Within DFT-PBEsol, O at the Σ3 (112)[1-10] symmetric tilt grain boundary in bcc Mo (one solute atom per 0.73 nm²) (remark: the same calculation in r2SCAN missed its lab check) is found to have an energy change on moving the solute from an interstitial site in bulk Mo to the most stable segregation site of -1.52 eV.